* 4H-lead diiodide, carriers: holes: a thermal average over PBEsol's bands (fitted to HSE06's, with spin-orbit coupling) hole transport effective mass m*_σ from HSE06 bands 0.660 mₑ